Crystal  Symmetry  Method  Result
Mn3Cr2Ge3O12 garnet  -  r2SCAN+U  mean atoms-in-molecules (AIM) basin volume for Mn 10.2 Å^3; mean atoms-in-molecules (AIM) basin volume for Cr 7.5 Å^3; mean atoms-in-molecules (AIM) basin volume for Ge 7.8 Å^3; mean atoms-in-molecules (AIM) basin volume for O 12.5 Å^3
Ag8Au2Sn  C2/m  r2SCAN  mean atoms-in-molecules (AIM) basin volume for Ag 17.1 Å^3; mean atoms-in-molecules (AIM) basin volume for Au 19.8 Å^3; mean atoms-in-molecules (AIM) basin volume for Sn 20.1 Å^3
Li3FeN2  Ibam  r2SCAN  mean atoms-in-molecules (AIM) basin volume for Li 3.0 Å^3; mean atoms-in-molecules (AIM) basin volume for Fe 10.1 Å^3; mean atoms-in-molecules (AIM) basin volume for N 17.9 Å^3
Y10Sb3Se7  C2/m  r2SCAN+rVV10  mean atoms-in-molecules (AIM) basin volume for Y 16.4 Å^3; mean atoms-in-molecules (AIM) basin volume for Sb 39.4 Å^3; mean atoms-in-molecules (AIM) basin volume for Se 32.4 Å^3
Ba3InNb2O9  P-3m1  r2SCAN  mean atoms-in-molecules (AIM) basin volume for Ba 21.8 Å^3; mean atoms-in-molecules (AIM) basin volume for In 11.0 Å^3; mean atoms-in-molecules (AIM) basin volume for Nb 9.4 Å^3; mean atoms-in-molecules (AIM) basin volume for O 13.0 Å^3
LaScNi4  F-43m  r2SCAN  mean atoms-in-molecules (AIM) basin volume for La 19.3 Å^3; mean atoms-in-molecules (AIM) basin volume for Sc 11.2 Å^3; mean atoms-in-molecules (AIM) basin volume for Ni 14.7 Å^3
Na3Sr3AlAs4  P63mc  r2SCAN+rVV10  mean atoms-in-molecules (AIM) basin volume for Na 11.5 Å^3; mean atoms-in-molecules (AIM) basin volume for Sr 20.5 Å^3; mean atoms-in-molecules (AIM) basin volume for Al 7.7 Å^3; mean atoms-in-molecules (AIM) basin volume for As 48.5 Å^3
LaHfPd2  P4/mmm  r2SCAN  mean atoms-in-molecules (AIM) basin volume for La 23.0 Å^3; mean atoms-in-molecules (AIM) basin volume for Hf 13.7 Å^3; mean atoms-in-molecules (AIM) basin volume for Pd 24.0 Å^3
La2Pd2Sn  P4/mbm  r2SCAN  mean atoms-in-molecules (AIM) basin volume for La 22.1 Å^3; mean atoms-in-molecules (AIM) basin volume for Pd 24.3 Å^3; mean atoms-in-molecules (AIM) basin volume for Sn 31.2 Å^3
NdIr2B2  Fddd  r2SCAN  mean atoms-in-molecules (AIM) basin volume for Nd 18.6 Å^3; mean atoms-in-molecules (AIM) basin volume for Ir 19.7 Å^3; mean atoms-in-molecules (AIM) basin volume for B 8.5 Å^3
Sr13Si14O  C2/m  r2SCAN  mean atoms-in-molecules (AIM) basin volume for Sr 20.8 Å^3; mean atoms-in-molecules (AIM) basin volume for Si 32.1 Å^3; mean atoms-in-molecules (AIM) basin volume for O 16.2 Å^3
Cs2HgCl2F2  I4/mmm  r2SCAN+rVV10  mean atoms-in-molecules (AIM) basin volume for Cs 34.5 Å^3; mean atoms-in-molecules (AIM) basin volume for Hg 18.4 Å^3; mean atoms-in-molecules (AIM) basin volume for Cl 33.3 Å^3; mean atoms-in-molecules (AIM) basin volume for F 14.8 Å^3
BaAu2In  P63/mmc  r2SCAN  mean atoms-in-molecules (AIM) basin volume for Ba 28.7 Å^3; mean atoms-in-molecules (AIM) basin volume for Au 29.0 Å^3; mean atoms-in-molecules (AIM) basin volume for In 24.6 Å^3
Zn3Fe2(SeO3)6  P21/c  r2SCAN+U  mean atoms-in-molecules (AIM) basin volume for Zn 10.2 Å^3; mean atoms-in-molecules (AIM) basin volume for Fe 7.8 Å^3; mean atoms-in-molecules (AIM) basin volume for Se 15.5 Å^3; mean atoms-in-molecules (AIM) basin volume for O 14.5 Å^3
Ca2Ag4ZnAl3  P-4m2  r2SCAN  mean atoms-in-molecules (AIM) basin volume for Ca 15.0 Å^3; mean atoms-in-molecules (AIM) basin volume for Ag 28.8 Å^3; mean atoms-in-molecules (AIM) basin volume for Zn 18.2 Å^3; mean atoms-in-molecules (AIM) basin volume for Al 14.4 Å^3
Ca12P5N2  C2/m  r2SCAN+rVV10  mean atoms-in-molecules (AIM) basin volume for Ca 17.1 Å^3; mean atoms-in-molecules (AIM) basin volume for P 47.5 Å^3; mean atoms-in-molecules (AIM) basin volume for N 22.5 Å^3